Simulation summary

Within HSE06 + one-dimensional multiphonon theory, Rh replacing Si (RhSi) in β-Si$_3$N$_4$ (overall spin moment 2 μB when the defect charge is -1, 3 μB when it is -2) (remark: such values missed their lab check badly, and real capture can be far faster) is found to have an electron capture cross-section σ$_n$ at 300 K via direct multiphonon emission, defect charge q = -1 before capture of 4.9e-23 cm², an electron capture cross-section σ$_n$ at 150 K via direct multiphonon emission, defect charge q = -1 before capture of 2e-24 cm², an electron capture cross-section σ$_n$ at 450 K via direct multiphonon emission, defect charge q = -1 before capture of 5e-22 cm², an electron trapping coefficient at 300 K via direct multiphonon emission, trap charge state -1 prior to capture of 6.8e-16 cm³/s and a thermal activation energy of σ$_n$ near 300 K, electron capture at q = -1 of 0.14 eV. A vacancy–vacancy defect pair (VO–VO) in monoclinic InGaZnO$_4$ (No. 10) (ordered cations, at the O sites with nearest neighbours 3 In + 1 Zn (d$_{avg}$ = 2.12 Å) and 3 In + 1 Zn (d$_{avg}$ = 2.12 Å), spin moment 1 μB in the +1 charge state and 0 μB in the 0 charge state, with the 0 state in a metastable geometry) was studied in r2SCAN + one-dimensional multiphonon theory with HSE06 coupling (remark: one charge is never the lowest (negative U); one charge would lose its carrier to a band; other routes probably dominate; such values missed their lab check badly, and real capture can be far faster), where its electron capture cross-section σ$_n$ at 300 K via direct multiphonon emission, defect charge q = +1 before capture equals 5.6e-22 cm² and its direct non-radiative multiphonon capture cross-section for holes at 300 K, defect initially in charge state 0 equals 2.8e-21 cm². Within DD-r2SCAN + one-dimensional multiphonon theory with HSE06 coupling, Ga replacing Si (GaSi) in 4H-SiC (at the h site of Si, total magnetic moment 1 μ_B for q = 0 and 0 μ_B for q = -1) (remark: from an extrapolated curve; near or past the s-wave limit, so it only shows fast capture; such values missed their lab check badly, and real capture can be far faster) is found to have a direct non-radiative multiphonon capture cross-section for holes at 300 K, defect initially in charge state -1 of 1.4e-12 cm². A vacancy–Ga defect pair (VGe–GaGe) in diamond-cubic Ge (overall spin moment 1 μB when the defect charge is -2, 0 μB when it is -3) was studied in HSE06 + one-dimensional multiphonon theory (remark: less sure for a partly filled level; depends on the cell's size; other routes probably dominate; such values missed their lab check badly, and real capture can be far faster), where its electron capture cross-section σ$_n$ at 300 K via direct multiphonon emission, defect charge q = -2 before capture equals 6.4e-18 cm², its electron capture cross-section σ$_n$ at 150 K via direct multiphonon emission, defect charge q = -2 before capture equals 2.1e-19 cm², its electron capture cross-section σ$_n$ at 450 K via direct multiphonon emission, defect charge q = -2 before capture equals 2.4e-17 cm², its electron trapping coefficient at 300 K via direct multiphonon emission, trap charge state -2 prior to capture equals 1.6e-10 cm³/s and its thermal activation energy of σ$_n$ near 300 K, electron capture at q = -2 equals 0.10 eV. Within r2SCAN + one-dimensional multiphonon theory with HSE06 coupling, a N–H defect pair (N$_{i}$–H$_{i}$) in monoclinic HfO$_2$ (No. 14) (μ$_{tot}$(q = -1) = 1 μB, μ$_{tot}$(q = -2) = 0 μB, q = -2 in a metastable atomic configuration) (remark: one charge is never the lowest (negative U); the same atoms are lower as another defect; the host also self-traps holes; from an extrapolated curve; other routes probably dominate; near or past the s-wave limit, so it only shows fast capture; depends on where the coupling is taken; such values missed their lab check badly, and real capture can be far faster) is found to have a direct non-radiative multiphonon capture cross-section for holes at 300 K, defect initially in charge state -2 of 2.7e-14 cm². Within HSE06 + one-dimensional multiphonon theory, Sn replacing Si (SnSi) in orthorhombic Si$_2$N$_2$O (No. 36) (overall spin moment 0 μB when the defect charge is 0, 1 μB when it is -1) (remark: one charge is never the lowest (negative U); near or past the s-wave limit, so it only shows fast capture; such values missed their lab check badly, and real capture can be far faster) is found to have an electron capture cross-section σ$_n$ at 300 K via direct multiphonon emission, defect charge q = 0 before capture of 2.1e-13 cm², an electron capture cross-section σ$_n$ at 150 K via direct multiphonon emission, defect charge q = 0 before capture of 3.2e-13 cm², an electron capture cross-section σ$_n$ at 450 K via direct multiphonon emission, defect charge q = 0 before capture of 1.6e-13 cm², an electron trapping coefficient at 300 K via direct multiphonon emission, trap charge state 0 prior to capture of 3.6e-06 cm³/s and a thermal activation energy of σ$_n$ near 300 K, electron capture at q = 0 of -0.02 eV. Cu on In's site in bixbyite In2O3 (Ia-3) (on the In site with 6 O neighbours at a mean 2.19 Å, net spin 2 μB at charge 0 and 1 μB at charge -1, in a metastable form at charge 0) was studied in r2SCAN + one-dimensional multiphonon theory with HSE06 coupling (remark: the host also self-traps holes; from an extrapolated curve; other routes probably dominate; near or past the s-wave limit, so it only shows fast capture; such values missed their lab check badly, and real capture can be far faster), where its direct non-radiative multiphonon capture cross-section for holes at 300 K, defect initially in charge state -1 equals 4.9e-15 cm². A vacancy–C defect pair (VSi–CSi) in c-Si (overall spin moment 0 μB when the defect charge is 0, 1 μB when it is -1) was studied in HSE06 + one-dimensional multiphonon theory (remark: the spin is unsure; may be a broken-symmetry spin state; from an extrapolated curve; other routes probably dominate; such values missed their lab check badly, and real capture can be far faster), where its direct non-radiative multiphonon capture cross-section for holes at 300 K, defect initially in charge state -1 equals 4.6e-18 cm², its direct non-radiative multiphonon capture cross-section for holes at 150 K, defect initially in charge state -1 equals 9.7e-19 cm², its direct non-radiative multiphonon capture cross-section for holes at 450 K, defect initially in charge state -1 equals 2.3e-17 cm², its hole trapping coefficient at 300 K via direct multiphonon emission, trap charge state -1 prior to capture equals 7.2e-11 cm³/s and its local Arrhenius activation energy of the cross-section for capturing a hole at charge -1, near 300 K equals 0.09 eV. Interstitial Ga in β-Ga2O3 (C2/m) (net spin 0 μB at charge +3 and 1 μB at charge +2) was studied in DD-r2SCAN + one-dimensional multiphonon theory with HSE06 coupling (remark: one charge is never the lowest (negative U); from an extrapolated curve; near or past the s-wave limit, so it only shows fast capture; such values missed their lab check badly, and real capture can be far faster), where its electron capture cross-section σ$_n$ at 300 K via direct multiphonon emission, defect charge q = +3 before capture equals 1.6e-11 cm². Within r2SCAN + one-dimensional multiphonon theory with HSE06 coupling, Rh replacing Ga (RhGa) in hexagonal GaN (overall spin moment 1 μB when the defect charge is +1, 2 μB when it is 0) (remark: from an extrapolated curve; other routes probably dominate; such values missed their lab check badly, and real capture can be far faster) is found to have an electron capture cross-section σ$_n$ at 300 K via direct multiphonon emission, defect charge q = +1 before capture of 5.1e-17 cm². Interstitial H in α-Al2O3 (R-3c) (net spin 1 μB at charge 0 and 0 μB at charge -1) was studied in r2SCAN + one-dimensional multiphonon theory with HSE06 coupling (remark: one charge is never the lowest (negative U); from an extrapolated curve; other routes probably dominate; such values missed their lab check badly, and real capture can be far faster), where its direct non-radiative multiphonon capture cross-section for holes at 300 K, defect initially in charge state -1 equals 3.2e-22 cm². Within DD-r2SCAN + one-dimensional multiphonon theory with HSE06 coupling, W replacing Hf (WHf) in monoclinic HfZrO$_4$ (No. 7) (overall spin moment 3 μB when the defect charge is -1, 2 μB when it is -2) (remark: one charge is never the lowest (negative U); from an extrapolated curve; such values missed their lab check badly, and real capture can be far faster) is found to have an electron capture cross-section σ$_n$ at 300 K via direct multiphonon emission, defect charge q = -1 before capture of 1.6e-16 cm². Within HISS + one-dimensional multiphonon theory with HSE06 coupling, a vacancy–Hf defect pair (VO–HfSi) in quartz (SiO$_2$) (No. 154) (overall spin moment 0 μB when the defect charge is 0, 1 μB when it is -1) (remark: the same atoms are lower as another defect; from an extrapolated curve; such values missed their lab check badly, and real capture can be far faster) is found to have an electron capture cross-section σ$_n$ at 300 K via direct multiphonon emission, defect charge q = 0 before capture of 7.2e-15 cm². Within HSE06 + one-dimensional multiphonon theory, Si replacing N (SiN) in wurtzite AlN (overall spin moment 2 μB when the defect charge is +1, 1 μB when it is 0) (remark: the carrier changes its orbital on the way; from an extrapolated curve; other routes probably dominate; depends on where the coupling is taken; such values missed their lab check badly, and real capture can be far faster) is found to have a direct non-radiative multiphonon capture cross-section for holes at 300 K, defect initially in charge state 0 of 3.5e-22 cm², a direct non-radiative multiphonon capture cross-section for holes at 150 K, defect initially in charge state 0 of 1.5e-22 cm², a direct non-radiative multiphonon capture cross-section for holes at 450 K, defect initially in charge state 0 of 1.3e-21 cm², a hole trapping coefficient at 300 K via direct multiphonon emission, trap charge state 0 prior to capture of 3.2e-15 cm³/s and a local Arrhenius activation energy of the cross-section for capturing a hole at charge 0, near 300 K of 0.06 eV.